Calculated properties

LAK ΔSCF on r2SCAN geometries run on metal-insulator-metal stack (amorphous Ta2O5, TiN(001) electrodes, O excess of 5.2 atoms/nm²), Ta atom (bonded to 5 O at 1.83 to 2.14 Å; 2.4 Å from the defect's centre; 3.3 Å into the amorphous Ta2O5 from the electrode's outer plane) at an O vacancy (1.9 Å into the amorphous Ta2O5 from the electrode's outer plane) in a stack (remark: atoms' shifts narrowly missed their lab check; one small model of the interface; a lower structure may be missing; a final state screened by an electron from the metal, up to 1 eV under the poorly screened one) finished: Ta 4f binding energy shift with respect to the same atom without the defect = 0.06 eV